First-principles data

Compound  Space group  Case  Functional  Remark  Result
Si-N bond breaking by H2O (H2SO4-assisted, aqueous, Si3N4 cluster model Si(NHSiH3)3-NH2)  -  3 more waters included explicitly, 1 mol dm⁻³ etchant with its components already associated, proceeds associatively  ωB97M-V/C-PCM//B3LYP-D4  this method missed its lab check; in ωB97M-V/SMD it lies below a neighboring minimum, so is no barrier from that side  ΔG(TS3, H transfer) vs. separated reactants at 25 °C -9.7 kJ/mol
gas-phase ion-pair formation e⁻ + RuCpCl(CO) → RuCpCl⁻ + CO⁺ + e⁻  -  -  PBE0-D3(BJ)//ωB97X-D3(BJ)  not checked against measurements; a ground state's spin is unsure  reaction threshold energy from thermochemistry at 0 K 14.84 eV
wurtzite ZnO  -  substitutional gallium on the zinc site next to a zinc vacancy (GaZn–VZn), charge +1, spin 1, about Cs symmetry, nucleus: Zn with 4 O at 1.94 to 2.00 Å, 2.0 Å from the atom with the most spin, mean of 2 alike, the higher in isotropic coupling's size of 2 such  PBEsol on HSE06 geometries  -  zinc-67 nuclear quadrupole coupling constant (NQCC) 11.9 MHz; ∫(ρ↑ − ρ↓) dV over the atom's Voronoi cell 0.018 electrons
amorphous Ga-Zn oxide (Ga:Zn = 1:2)  -  O atom (bonded to 4 Zn at 1.92 to 2.05 Å), defect-free, quenched sample 1  LAK on r2SCAN geometries  such values missed their lab check; a learned potential made the glass; the sign means little, as η is near 1  ¹⁷O quadrupolar coupling constant C_Q 1.93 MHz
wurtzite AlN with In on 16.7% of the cation sites  -  (0001) film at -3% biaxial strain, one quasi-random Al40In8N48 cell, uniform polarization reversal through the layered hexagonal structure  r2SCAN+rVV10  -  mean anion travel with respect to the cation sublattice 1.328 Å; effective anion charge averaged over the switching path -2.90 e
surface reaction Si(CH3)3(OC(CH3)(CHC(CH3)(O)))(ads) → Si(CH3)2(OC(CH3)(CHC(CH3)(O)))(ads) + CH3(ads) on Ru(0001)  -  -  harmonic transition-state theory on rev-vdW-DF2  this method missed its lab check on barriers  log10 of the rate constant of the forward reaction in s⁻¹ at 200 °C 2.8; log10 of the rate constant of the forward reaction in s⁻¹ at 300 °C 4.4; log10 of the rate constant of the forward reaction in s⁻¹ at 400 °C 5.6; log10 kb (s⁻¹ per site, unit coverages) at 300 °C -1.3; log10 of the fraction of gas-phase collisions with the surface that lead to reaction at 300 °C 0.0
the D022 Al3Ti(112) / 2.4 O atoms per nm² / D022 Al3Ti(112) junction  -  listed from the bottom up, close-packed rows parallel, the two leads aligned  LAK + Landauer transport  the same calculation in r2SCAN missed its lab check on sharp joins of pure metals; an idealized interface  RA 1.08 fΩ m²; 1 − T̄ (T̄ = mean electron transmission probability) 35.8 %; Landauer G/A 0.3319 ×10¹⁵ S/m²
substitutional Al at the In site with added H near the interface between amorphous Al2O3 and bixbyite In2O3(001)  -  3.7 Å from interface 1, on the bixbyite In2O3 side  HSE  one site in one model  total spin magnetisation in charge state +1 0.00 μB
gas-phase protolysis Ir(MeCp)(chd) + N2H4 → Ir(NH2NH)(chd) + MeCpH  -  MeCpH: 1-methylcyclopentadiene, chd: 1,3-cyclohexadiene  PW6B95-D3(BJ)//ωB97X-D3(BJ)  the same calculation in ωB97M-V missed its lab check on transition metals' reaction enthalpies  enthalpy change from reactants to products at 298 K 156.7 kJ/mol
rock-salt AlN co-doped with 12.5 at.% Zn and 12.5 at.% Si (cation basis)  -  σ = 0, single SQS configuration, Al36Zn6Si6N48  DFT-LDA  the same calculation in r2SCAN+rVV10 missed its lab check  E − Ewz 323.1 meV per formula unit
β-Si3N4  P63/m  C on N's site next to C on Si's site, charge -3, on the N site with 3 Si at 1.73 to 1.74 Å, atom: C with 1 C at 1.37 Å and 2 Si at 1.81 to 1.82 Å, part of the defect  r²SCAN  -  net Bader charge on C in the ground state -1.54 e
gas-phase reaction Se(OMe)2 + NH3 → Se(NH2)(OMe) + MeOH  -  -  ωB97M-V//PBE0-D3(BJ)  not checked against measurements; the barrier from the reactants' complex may be much higher  enthalpy of activation at 298 K (one step, relative to separated reactants) 135.0 kJ/mol; ΔG^‡ at 298 K, 1 bar for one step, referenced to isolated reactants 181 kJ/mol; ΔG^‡ at 500 K, 1 bar for one step, referenced to isolated reactants 213 kJ/mol; ΔG^‡ at 700 K, 1 bar for one step, referenced to isolated reactants 243 kJ/mol
reaction Si(CH3)3(N(C(CH3)(NCH3))(CH3))* → Si(CH3)2(N(C(CH3)(NCH3))(CH3))* + CH3* on Ir(111)  -  -  harmonic transition-state theory on RPBE//rev-vdW-DF2  -  log10 kb (s⁻¹ per site, unit coverages) at 300 °C -8.5; log10 of the fraction of gas-phase collisions with the surface that lead to reaction at 300 °C -25.0
CuAl2  I4/mcm  nickel diffusion by exchange with a vacancy, on the Al sublattice, in a pair with one Al vacancy  RPBE on r2SCAN geometries  not checked against measurements; activation energies built on it missed their lab check  in-plane migration barrier, (001) plane 0.85 eV; upper bound on the migration barrier for three-dimensional diffusion 0.88 eV; highest saddle-point energy for solute jumps, relative to the most stable solute–vacancy pair 0.85 eV
alpha-GaN  -  substitutional cadmium on the gallium site next to a nitrogen vacancy (CdGa–VN), spin-polarized, total moment 1 μB at charge state +1 and 0 μB at charge state 0  r²SCAN  one charge is never the lowest (negative U); such barriers missed their lab check, and real ones can be far lower  classical barrier for electron capture at charge state +1 (configuration-coordinate diagram) 0.71 eV; classical barrier for hole capture at charge state 0 (configuration-coordinate diagram) 0.13 eV
free-standing (111)-cut slab of CaF₂-type CeO2 (Fm-3m) containing 2 cation planes  -  unpassivated  PBEsol on r2SCAN+rVV10 geometries  not checked against measurements  E_surf (mean of both faces) 0.8 J/m²; energy relative to the bulk cubic (fluorite, Fm-3m) phase 655.5 meV per cation; abs. face-to-face vacuum-level offset 0.00 eV
monoclinic HfO2, space group P21/c, doped with magnesium (9.38% of cation sites) and containing 4.69% compensating oxygen vacancies  -  σ = 0, single SQS configuration, Hf29Mg3O61  HSE06 on r2SCAN+rVV10 geometries  not checked against measurements  ΔE_HOMO relative to the polar Pca2_1 phase, aligned at the anions -0.15 eV; E_CBM − E_CBM(polar Pca21 phase), aligned at the anions -0.06 eV
methylated amorphous SiO2 (a model of SiOCH), with 2.8 Si-CH3 and 1.4 OH per nm²  -  Si3H8 adsorbed, 1.45 nm² cell, gas at 10 Pa  transition-state theory on HSE06-D3(BJ)//r2SCAN+rVV10  not checked against measurements; one patch of a glass that a learned potential made; the slab may have a lower form  log10 θ_mol,eq (fractional, non-reactive) at 250 °C -6.9
gas-phase dissociative ionization e⁻ + Ru(allyl)Cl(CO) → RuCl(CO)⁺ + allyl + 2 e⁻  -  -  B2GP-PLYP-D3(BJ)//ωB97X-D3(BJ)  not checked against measurements  reaction threshold energy from thermochemistry at 0 K 12.29 eV
low-density a-InGaZnO4 model with ρ = 4.75 g·cm⁻³  -  O atom (bonded to 1 In, 1 Ga and 1 Zn; 3.60 Å from the defect) at interstitial H (charge +1; as a hydroxyl; nearest metals Ga at 2.4 Å, Zn at 2.5 Å, Zn at 2.7 Å, Zn at 2.7 Å and Zn at 3.2 Å)  HSE06 on r2SCAN geometries  such values missed their lab check; a learned potential made the glass  ¹⁷O quadrupolar coupling constant C_Q 4.37 MHz
amorphous In-Ga-Zn oxide (In:Ga:Zn = 3:1:1)  -  In atom (bonded to 6 O; 3.75 Å from the defect) at an O vacancy holding one H (charge +1; as H on metal; the missing O was bonded to 2 In and 1 Ga; nearest metals Ga at 1.6 Å, In at 2.2 Å, In at 2.6 Å, In at 3.2 Å and In at 3.6 Å)  LAK on r2SCAN geometries  such values missed their lab check, which had only other elements; a learned potential made the glass  QCC C_Q for In-115 -184 MHz
w-AlN:Gd with Gd at 8.33% of cation sites  -  (0001) layer biaxially strained by +1%, one Al44Gd4N48 quasirandom cell, no configurational averaging  r2SCAN+rVV10  -  crystal volume per cation-sublattice site 22.18 Å³; axial ratio c/a 1.562; mean u parameter 0.3871; mean of the two in-plane normal stresses (positive in tension) 4.0 GPa
oxygen-deficient antipolar Pbca ZrO2 with cation fractions of 3.12% Gd and 3.12% Sc compensated by vacancies at 1.56% of the oxygen positions  -  σ = 0, single SQS configuration, Zr30GdScO63  HSE06 on r2SCAN+rVV10 geometries  not checked against measurements; 4f levels left out  ΔE_HOMO relative to the polar Pca2_1 phase, aligned at the anions -0.08 eV; E_CBM − E_CBM(polar Pca21 phase), aligned at the anions -0.12 eV
gaseous cod  -  name: 1,5-cyclooctadiene  r2SCAN-D4//ωB97X-D3(BJ)  -  ionization energy (adiabatic) 8.24 eV